amorphous indium gallium oxide with an atomic In:Ga ratio of 1:1, In atom (neighbours O at 2.04, 2.10, 2.10, 2.21, 2.30 and 2.32 Å; nearest metal Ga at 2.85 Å; 3.93 Å from the defect) at an O vacancy (charge +2; the missing O was bonded to 1 In and 2 Ga; nearest metals Ga at 1.7 Å, Ga at 1.8 Å, In at 2.1 Å, Ga at 2.9 Å and Ga at 3.2 Å) by LAK on r2SCAN geometries (remark: such values missed their lab check, which had only other elements; a learned potential made the glass; includes a lasting rearrangement of the glass) → ¹¹⁵In nuclear quadrupole coupling constant (C_Q) 239 MHz, EFG asymmetry parameter η 0.54
Pt substituting for one Si atom at a depth of 3.4 Å in Si/Ti-terminated TiSi(210), cell axes ordered b < c < a by rev-vdW-DF2 (remark: this method missed its lab check on pure metals) → Pt-for-Si substitution energy vs. solid platinum and silicon 0.42 eV, ΔE<sub>seg</sub> (this site minus the equivalent site at 5.0 Å depth) -0.06 eV
vitreous ZrO<sub>2</sub>, reaction Zr-O + CH3OH → Zr-OCH3 + H-O of one molecule with one Zr-O bond, once the molecule has reacted with one 2.01 Å bond between the attacked Zr (bonded to 7 O) and the leaving O (bonded to 2 Zr, bond angle 150°), selected for its low transition state by r2SCAN+rVV10 (remark: a learned potential made the glass; other bonds change too; the molecule falls apart with no barrier) → Zr–O distance for the scissile bond (attacked to departing atom) 4.05 Å, d(Zr–O) between the attacked atom and the O from the molecule 2.31 Å, distance between the O of the molecule and the transferred H 2.09 Å, distance between the leaving O and the transferred H 0.97 Å
amorphous gallium zinc oxide with an atomic Ga:Zn ratio of 1:1, Ga atom (neighbours O at 1.78, 1.84 and 1.90 Å; nearest metal Zn at 2.68 Å; 1.56 Å from the defect) with the most spin in its sphere at an O vacancy (charge +1; the missing O was bonded to 2 Ga and 1 Zn; nearest metals Ga at 1.6 Å, Ga at 2.0 Å, Zn at 2.4 Å, Zn at 3.1 Å and Zn at 3.2 Å) by LAK on r2SCAN geometries (remark: a learned potential made the glass; this form is never the stable one in HSE06) → integrated s spin density within the atom's PAW sphere 0.091 electrons, l = 1 projected spin population in the atom's PAW augmentation sphere 0.113 electrons, spin-up minus spin-down d occupation in the atom's PAW sphere 0.009 electrons
initially bare GaN(10-10) with 6.1 N per nm² removed and 3 F put in place of each, reaction N(surface) + 3/2 F2(g) → 3 F(surface) + 1/2 N2(g), 0.99 nm² surface cell by r2SCAN+rVV10 (remark: not checked against measurements; a rebuilt layer, which a real surface needn't reach) → avg. reaction energy, zero to current coverage -10.81 eV
4H-SiC(000-1) with one H per top C atom, after an uptake of 1.0 HCl nm⁻², 0.98 nm² surface cell by r2SCAN+rVV10 (remark: a rebuilt layer, which a real surface needn't reach; on the hexagonally stacked one of this polytype's two terraces) → Q<sub>Bader</sub> (mean) of added Cl bound to 1 Si -0.81 e, mean length of the Cl-Si bonds formed by added Cl with Si coordination number 1 2.124 Å
Q³ α-cristobalite SiO<sub>2</sub>(101) surface (4.9 SiOH nm⁻²), band of the torsion of CH3 bonded to N (mixed with the skeletal bend at N bonded to two C and Si; one mode per cell) at the reacting site after the step Hf-O-H* + SiH(NMe2)3 → Hf-O-SiH(NMe2)2* + HNMe2 (earlier: HfCl4 binds at O-H and loses Cl as HCl, then H2O replaces the grafted group's Cl with OH, releasing HCl (three times)), cell area 1.6 nm² by DFT-PBEsol (remark: not checked against measurements; the product may have lower forms) → out-of-plane IR intensity per cell 4.2 km/mol
Ni (space group Fm-3m), in shear on (110) along [001], other stresses relaxed by DFT-PBEsol (remark: past the first instability in PBEsol) → total magnetization per 1-atom cell under 17.5% shear strain 0.61 Bohr magnetons, total magnetization per 1-atom cell under 21% shear strain 0.61 Bohr magnetons, total magnetization per 1-atom cell under 24.5% shear strain 0.61 Bohr magnetons, total magnetization per 1-atom cell under 28% shear strain 0.61 Bohr magnetons, total magnetization per 1-atom cell under 30% shear strain 0.61 Bohr magnetons, total magnetization per 1-atom cell under 31.5% shear strain 0.61 Bohr magnetons
inward diffusion of C at the Ru(10-11) surface, 1.5 C atoms/nm², from its most stable site on the surface to that up to 2.15 Å deep by BEEF-vdW on rescaled rev-vdW-DF2 geometries (remark: the same calculation in rev-vdW-DF2 missed its lab check) → overall activation energy (no ZPE) 1.58 eV
clean (100) face of silicon with p(2×2)-ordered buckled dimers, band of the Si-Cl stretch of Cl bonded to Si (one mode per cell) at the reacting site after the step HfCl4 → HfCl3* + Cl*, cell area 1.2 nm² by r2SCAN+rVV10 (remark: the product may have lower forms) → bond length averaged over the stretching bonds 2.074 Å, Cartesian harmonic force constant k coupling the two atoms along their bond 13.7 eV/Å²
B(OH)<sub>2</sub>-OSi(OH)<sub>3</sub> + F⁻ reaction in water (B-O cleavage, borosilicate glass cluster model), 6 additional explicit H₂O, etchant at 1 mol L⁻¹, associative reaction path by r2SCAN-D4/SMD//B3LYP-D4 (remark: this method missed its lab check) → G<sub>rel</sub> of the reactant complex (RC) at 25 °C, with the infinitely separated reactants set to zero -6.7 kJ mol⁻¹, Gibbs energy of activation Δ‡G for TS1 measured from the isolated reactants (formation of the B-F bond, 25 °C) 18.3 kJ mol⁻¹, G<sub>rel</sub> of the intermediate (adduct, 25 °C, separated reactants as reference) -12.8 kJ mol⁻¹, ΔG<sub>TS2</sub> relative to the free reactants (B-O breaking, T = 25 °C) 37.8 kJ mol⁻¹, ΔG of the product complex vs. separated reactants (25 °C) -6.5 kJ mol⁻¹
precursor complex in the gas-phase ligand metathesis of Ti(C<sub>2</sub>H<sub>5</sub>)Cl<sub>3</sub> with Zn(C<sub>2</sub>H<sub>5</sub>)<sub>2</sub> giving Ti(C<sub>2</sub>H<sub>5</sub>)<sub>2</sub>Cl<sub>2</sub> and Zn(C<sub>2</sub>H<sub>5</sub>)Cl, calculated as a singlet by ωB97X-D3(BJ) → entropy relative to the separated reactants at 298 K and 1 bar -199.1 J/(mol K), r_Ti–Zn (extra reactant–reactant bond) 2.74 Å, MBO(Ti–Zn) for the additional bond between reactants 1 and 2 0.16, r_Cl–Zn (extra reactant–reactant bond) 2.79 Å, MBO(Cl–Zn) for the additional bond between reactants 1 and 2 0.14, net charge of the first reactant fragment from Hirshfeld population analysis -0.13 e
bare monoclinic HfO2(-111), one impact of a neutral 50 eV Ar atom, incident at 30° from the normal, on a line that passes 1.97 Å from O 1.0 Å below the top and 0.48 Å from Hf 1.5 Å below the top, slab at 0 K, at the moment of the greatest force on the projectile by DFT-r2SCAN (remark: not checked against measurements; one trajectory, not a mean) → system potential energy measured from that of the unperturbed target and the free projectile 35.11 eV
gaseous GaMe2(iPr-amd), name: (N,N'-diisopropylacetamidinato)dimethylgallium by ωB97M-V without VV10//ωB97X-D3(BJ) (remark: not checked against measurements) → mean static electronic polarizability ⟨α⟩ 25.1 Å³
the gas-phase dissociative ionization e⁻ + TiCpF2 → TiCpF⁺ + F + 2 e⁻ by CCSD(T)//ωB97X-D3(BJ) (remark: not checked against measurements) → thermodynamic threshold energy at 0 K 12.72 eV
tin on the gallium site with added hydrogen near the interface of a-Al<sub>2</sub>O<sub>3</sub> on a-InGaZnO<sub>4</sub>, 2.5 Å from interface 2 on the amorphous InGaZnO<sub>4</sub> side by DFT-r2SCAN (remark: one site in one model; includes a wider rearrangement of the stack; not checked against measurements) → E<sub>bind</sub> (> 0 if bound) relative to interstitial H 4.7 Å into amorphous InGaZnO<sub>4</sub>, E<sub>F</sub> at VBM (a-InGaZnO<sub>4</sub>) -0.59 eV, binding energy (positive if bound) relative to interstitial H 4.7 Å into the amorphous InGaZnO<sub>4</sub>, Fermi level at mid-gap of amorphous InGaZnO<sub>4</sub> -0.59 eV, H binding energy relative to interstitial H 4.7 Å into a-InGaZnO<sub>4</sub>, positive if bound, E<sub>F</sub> at the CBM of a-InGaZnO<sub>4</sub> -0.59 eV
a Ge dangling bond (backed by two Si and one Ge) near the interface of SiO2 on relaxed Si0.75Ge0.25(001), 0.9 Å into the Si0.75Ge0.25 from interface 1, total charge 0, reaction: Ge• + HCl → Ge-Cl + H by HISS (remark: one path at one site in one model; the released atom ends up bonded, not free; an end point may not be fully relaxed; more than one step, with one saddle converged; not checked against measurements) → E<sub>TS</sub> − E(DB⁰) − E(HCl, gas) 1.46 eV
zinc and germanium co-doped AlN, rocksalt phase, at 25% and 25% of the cation sites, respectively, cell and ions relaxed to zero stress, single Al<sub>24</sub>Zn<sub>12</sub>Ge<sub>12</sub>N<sub>48</sub> SQS cell by DFT-PBEsol (remark: the same calculation in HSE06 missed its lab check) → calculated bandgap energy (counting any defect levels) 1.20 eV
amorphous In-Zn oxide (In:Zn = 1:5), O atom (bonded to 2 In and 2 Zn at 1.91 to 2.28 Å), defect-free, quenched sample 5 by HSE06 on r2SCAN geometries (remark: such values missed their lab check; a learned potential made the glass) → electric quadrupole coupling constant C_Q of the O-17 nucleus -1.64 MHz
hydroxylated α-Al<sub>2</sub>O<sub>3</sub>(0001) slab bearing 15.3 bridging OH per square nanometer of surface, band of the rock of CH3 bonded to Si (mixed with the antisymmetric Si-C stretch of CH3 bonded to Si; Al-O stretch of OH bonded to two Al; the 3rd highest in wavenumber of 3 such; 2 modes per cell) at the reacting site after the step O-H* + SiMe3(NMe2) → O-SiMe3* + HNMe2, cell area 1.4 nm² by r2SCAN+rVV10 (remark: such values missed their lab check in r2SCAN+rVV10; the product may have lower forms) → intensity-weighted harmonic frequency ΣI_iω_i/ΣI_i 660 cm^-1, harmonic band position after H → D exchange 511 cm^-1
molybdenum (space group Im-3m, #229), ordered alloy with hafnium at a site fraction x = 1/16 on the molybdenum sublattice, neutral Mo<sub>15</sub>Hf supercell, space group Pm-3m, uniaxial tension along [100], transverse stresses relaxed by DFT-PBEsol → Cauchy stress at 1% tensile strain 3.59 GPa, Cauchy stress at 2.5% tensile strain 8.67 GPa, Cauchy stress at 5% tensile strain 16.3 GPa, Cauchy stress at 7.5% tensile strain 22.5 GPa, Cauchy stress at 10% tensile strain 26.8 GPa, Cauchy stress at 11.2% tensile strain 27.8 GPa
vitreous Zn<sub>2</sub>SiO<sub>4</sub>, reaction Zn-O + HCl → Zn-Cl + H-O of one molecule with one Zn-O bond, at a typical 1.95 Å Zn–O bond (attacked Zn with CN = 4 to O, leaving O bound to 1 Si + 2 Zn, angles 109° and 135° to the bond), final state by r2SCAN+rVV10 (remark: a learned potential made the glass; other bonds change too; the molecule falls apart with no barrier) → Bader effective charge of the Zn being attacked 1.31 e, Bader charge of the leaving oxygen -1.47 e, q<sub>Bader</sub>(Cl of the molecule) -0.61 e, Bader charge on the transferred H atom 0.65 e
rock-salt MgO:Y with 4 Y substituting for Mg and 2 Mg vacancies, 16 formula units, lowest-energy configuration found, zero stress, space group C2, pseudocubic axes with a ≤ b ≤ c by r2SCAN+rVV10 (remark: this method missed its lab check) → polar soft-mode frequency ω<sub>SM</sub> along a 407 cm^-1, soft-mode wavenumber along b 93 cm^-1, ω<sub>soft</sub> (E ∥ c) 93 cm^-1, soft-mode fraction of the ionic dielectric tensor component ε<sub>ion</sub>,aa 0.10, fractional soft-mode contribution to ε<sub>ion</sub> along b 0.19, soft-mode dielectric strength normalised to the sum over all polar phonons (E ∥ c) 0.19
5-layer stack of InSe in AbbA CaaC AbbA BccB CaaC stacking, bottom-up stacking notation, uppercase anions by rev-vdW-DF2 (remark: not checked against measurements) → E<sub>VBM</sub> − E<sub>vac</sub> (top side) -5.593 eV, CB edge position vs. top vacuum level -5.070 eV
Y,Ta-codoped polar orthorhombic Hf<sub>0.5</sub>Zr<sub>0.5</sub>O<sub>2</sub> (Pca2₁) with 6.25% Y and 6.25% Ta on the cation sites, Hf<sub>14</sub>Zr<sub>14</sub>Y<sub>2</sub>Ta<sub>2</sub>O<sub>64</sub> SQS supercell, one configuration, matched to the polar phase's (001) plane at 0% biaxial strain, own lowest-energy orientation by DFT (LDA) (remark: not checked against measurements) → pseudocubic short-axis length 5.007 Å, b<sub>pc</sub> (a<sub>pc</sub> ≤ b<sub>pc</sub> ≤ c<sub>pc</sub>) 5.024 Å, maximum pseudocubic lattice parameter 5.202 Å
amorphous In2O3, O atom (bonded to 4 In; 3.21 Å from the defect) at an O vacancy holding one H (charge +1; as H on metal; the missing O was bonded to 4 In; nearest metals In at 2.3 Å, In at 2.4 Å, In at 2.5 Å, In at 2.6 Å and In at 3.5 Å) by LAK on r2SCAN geometries (remark: such values missed their lab check; a learned potential made the glass) → electric quadrupole coupling constant C_Q of the O-17 nucleus 2.07 MHz
amorphous HfO2 between TaN(001) electrodes with 4.8 more O per nm², Hf atom (bonded to 5 O at 2.00 to 2.29 Å and 1 N at 2.12 Å; bonded to the added N; 3.5 Å into the amorphous HfO2 from the electrode's outer plane) at interstitial N (1.6 Å into the amorphous HfO2 from the electrode's outer plane) in a stack by PBEsol ΔSCF on r2SCAN geometries (remark: atoms' shifts narrowly missed their lab check; one small model of the interface; the stack has a lower, rebuilt form; includes a wider rearrangement of the stack; the oxide's binding energies are probably too high) → ΔE<sub>B</sub>(Hf 4f) relative to HfF<sub>4</sub> vapor (solid referred to the Fermi level, vapor to the vacuum level) -8.38 eV
the first transition state in the aqueous cleavage of the B-O bond of B(OH)2-OSi(OH)3 (a cluster model of borosilicate glass) by HF2⁻, no further explicit waters, etchant at 1 mol/L, associative path; at this point: B-F forms and H transfer by ωB97M-V/SMD//B3LYP-D4 → Wiberg bond order between the central B and the leaving O 0.85, IAO-derived charge of the boron center 0.94 e, IAO partial charge of the leaving oxygen atom -0.91 e, Wiberg bond order of the B–F bond being formed 0.30
unmodified AlN (10-10) surface, ordered monolayer of the carboxylic acid C13H23F3O2 (R-COOH → RCOO* + H*, R = 12,12,12-trifluorododecyl, H* on a surface anion), 3.24 molecules per square nanometre, with 1 in the computational cell by rev-vdW-DF2 (remark: this kind of calculation missed its lab check) → d<sub>SAM</sub> (top uncoated-surface atom to top adsorbate atom, excl. H) 12.9 Å
wz-AlN with Si and compensating vacancies on 6.25% and 2.08% of the cation lattice sites, respectively, (0001)-oriented film at -1% biaxial strain, single Al<sub>44</sub>Si<sub>3</sub>N<sub>48</sub> special quasirandom structure, lowest unconstrained polarization-switching path found for 48 formula units by r2SCAN+rVV10 (remark: not checked against measurements) → polarization switching barrier 72.4 meV per formula unit
ordered Mg<sub>0.125</sub>Zn<sub>0.875</sub>Se (space group F-43m, #216), Ti<sub>Zn</sub> center, ordered alloy, Wyckoff position 4b, coordinated by 4 Se at an average distance of 2.47 Å by DFT-HSE06 (remark: a further charge may be stable; this method missed its lab check) → most positive thermodynamically stable charge state 2 e, minimum stable charge q<sub>min</sub> 0.00 e
amorphous oxide with a metal composition of In:Ga:Zn = 4:1:1, In atom (bonded to 5 O; 3.24 Å from the defect) at an O vacancy holding two H (charge 0; as two H on metals; the missing O was bonded to 3 In; nearest metals In at 2.1 Å, In at 2.2 Å, In at 2.2 Å, In at 3.0 Å and In at 3.4 Å) by HSE06 on r2SCAN geometries (remark: such values missed their lab check, which had only other elements; a learned potential made the glass) → ¹¹⁵In nuclear quadrupole coupling constant (C_Q) 253 MHz